DFT-r2SCAN run on La₂O₂ICl (P4mm, no. 99), face: (0 0 1) finished: mean surface energy of the equilibrium shape = 0.25 J/m², share of the equilibrium shape on its main form of face = 76 %, flatness of the equilibrium shape = 6.55, elongation of the equilibrium shape = 1, sphericity of the equilibrium shape = 0.55, formation energy of a 5 nm particle = -3.191 eV per atom